According to DFT-r2SCAN, Li2BaBi2 [P4/nmm] has an E_form of -0.83 eV atom⁻¹.
According to vdW-DF-cx, ThBi3Te [P4/nmm] has a net magnetization of 0.00 Bohr magnetons per atom.